Computed values

When Mo4CrMn3 (space group P4/mmm) (+2% biaxial strain in the (001) plane) is calculated with r2SCAN (remark: doubtful), the electronic density of states near the Fermi level (within about 0.2 eV) is 0.909 states/eV per atom, the spin polarisation in the vicinity of the Fermi level is 42.66 %, the maximum local spin moment is 2.885 μ_B, the E_strain is 7.204 meV/atom and the average of the two in-plane principal stresses (tension taken as positive) is 4.179 GPa. When Cu2AuGaSe4 (space group I-42m) (+2% biaxial strain in the (100) plane, other dimensions held) is calculated with r2SCAN (remark: doubtful: the average over energy may be far from the value at the Fermi level itself, and can even change the other way), the electronic density of states near the Fermi level (within about 0.2 eV) is 0.650 states/eV per atom.